- YbC6 [P63/mmc]: r2SCAN meta-GGA B0 178 GPa
- Sc5Rh [C2/m]: DFT (PBEsol) B0 68 GPa
- Ca2TiWO6 [P21/c]: r²SCAN+U+rVV10 B0 191 GPa
- CaRhBi [Pnma]: r²SCAN+rVV10 B0 83 GPa